DFT results

Task: estimate the DFT (r2SCAN) result for the (001) surface of CaGaN in P4/nmm.
Answer: adsorption energy of whole H2 in r2SCAN -0.07 eV